Computed values

Crystal, Symmetry, Method, Remark, Calculated density [g/cm³], measured
Ra₂AcBiO₆, R-3, r2SCAN, -, 8.95, -
CsYTe₃O₈, R-3, r2SCAN, -, 5.37, -
SmCu₂Sn₂, P4/nmm, r2SCAN, -, 8.32, -
Sc₆Au₂CO, Fm-3m, r2SCAN, -, 6.68, -
Ba₂IrIn₆, P-3m1, r2SCAN, elastically unstable, 7.56, -
AgSb₂O₆, C2/m, r2SCAN, elastically unstable, 6.46, -
BaPt₂O₄, I4₁/a, r2SCAN, elastically unstable, 9.50, -
CsV3[BP2O8(OH)2]2·2H2O, C2/m, r2SCAN+U, -, 3.14, "CsV3(H2O)2(B2P4O16(OH)4) (phase not stated): density = 3.161 g/cm³ (monoclinic, X-ray density)"
La₅Pt₆, Cmmm, r2SCAN, -, 11.4, -
V₂H (divanadium hydride), C2/m, r2SCAN, elastically unstable, 6.00, -
CoPd₃, R-3m, r2SCAN, -, 11.2, -
CuAl, P4/mmm, r2SCAN, -, 5.80, "CuAl (η, C2/m): density = 5.31 g/cm³"